First-principles data

r²SCAN on r²SCAN+rVV10 geometries run on Zr₂Al₂O₇ in the amorphous state, reaction Al-O + NH3 → Al-NH2 + H-O of one molecule with one Al-O bond, at one 1.96 Å bond picked as typical, with the attacked Al bonded to 5 O, and the leaving O to 1 Al and 2 Zr at angles of 102° and 139° to the bond (remark: the same calculation in r2SCAN+rVV10 missed its lab check on reaction energies; a learned potential made the glass; other bonds change too; the search is unsure in glasses with a metal; the attacked bond doesn't fully break) finished: reaction energy (from the free gas and the empty glass, negative if favourable) = 1.91 eV